Calculated properties

r²SCAN predicts that the bound B–vacancy pair, with the vacancy on the Al site, in trigonal Ni2Al3 intermetallic [P-3m1, no. 164] (minimum-energy Al position, B coordination: 6 Ni + 6 Al) (remark: not checked against measurements; the lowest interstitial has a host atom off its site, which may take a high barrier to reach; in the undisturbed crystal it would dissolve less, bind to vacancies more strongly and perhaps move faster) has a binding energy of interstitial B to the vacancy (positive if they attract, without zero-point energy) of 2.83 eV and a binding energy of interstitial B to the vacancy (positive if they attract, with zero-point energy) of 2.84 eV.